First-principles data

Within HSE06, a missing B atom in BLa3N2O3 [No. 62] is found to have a (3+/2+) defect level above the top of the valence band of 0.88 eV, a (3+/2+) defect level below the bottom of the conduction band of 1.27 eV, a (2+/1+) defect level above the top of the valence band of 1.26 eV, a (2+/1+) defect level below the bottom of the conduction band of 0.89 eV, a (1+/0) defect level above the top of the valence band of 1.52 eV and a (1+/0) defect level below the bottom of the conduction band of 0.63 eV. Within r2SCAN with HSE06 band edges, F on O's site in Ba3ZnNb2O9 [P-3m1] (site 6i at 0.17 0.83 0.68) (remark: further charges may be stable) is found to have a no. of unpaired electrons for defect charge +1 of 0.00 and a no. of unpaired electrons for defect charge 0 of 1. Within r2SCAN, a (111)-oriented B2CeRu2 surface [No. 70] (outermost layer Ce, subsurface B) is found to have an atom-projected moment m of the Ce atoms closest to the surface of 0.97 Bohr magnetons. A native Zn interstitial in 4H-zinc monosulfide [No. 186] was studied in DD-RSH-CAM (remark: further charges may be stable), where its (2+/1+) defect level above the top of the valence band equals 2.86 eV, its (2+/1+) defect level below the bottom of the conduction band equals 1.27 eV, its (1+/0) defect level above the top of the valence band equals 3.10 eV and its (1+/0) defect level below the bottom of the conduction band equals 1.03 eV. Within r2SCAN with HSE06 band edges, a Ta substitutional on In in cubic diindium trioxide (site 24d at 0.28 0 0.25) (remark: further charges may be stable; Its formation energy is below zero at every Fermi level, so either the crystal takes up this defect in bulk, or a competing phase that would limit it isn't listed) is found to have a (2+/1+) defect level above the top of the valence band of 2.50 eV, a (2+/1+) defect level below the bottom of the conduction band of 0.10 eV and a (1+/0) defect level below the bottom of the conduction band of 0.03 eV. a (11-20)-oriented Ca3O6Ru surface [No. 148] (outermost layer half a layer of O, subsurface Ca, 2 O, Ca, 2 O, 2 Ru, 2 O, Ca, 2 O, Ca, 2 O and 2 Ca and, on the other side, outermost layer half a layer of O, subsurface 2 Ca, 2 O and Ca) was studied in r2SCAN, where its averaged surface energy E_surf equals 0.95 J/m^2 and its mean tensile surface stress τ (in-plane average) equals 0.1 N/m. An O substitutional on S in bismuth tetrathiophosphate [No. 73] (site 16f at 0.24 0.17 0.09) was studied in r2SCAN+rVV10 with HSE06 band edges, where its (2+/0) defect level above the top of the valence band equals 0.88 eV and its (2+/0) defect level below the bottom of the conduction band equals 1.41 eV. a (001)-oriented Mo3TaW8 surface [No. 12] (outermost layer W2Mo, subsurface W2Mo and TaW2 and, on the other side, outermost layer W2Mo, subsurface TaW2) was studied in r2SCAN, where its averaged surface energy E_surf equals 3.39 J/m^2 and its mean tensile surface stress τ (in-plane average) equals 4.1 N/m.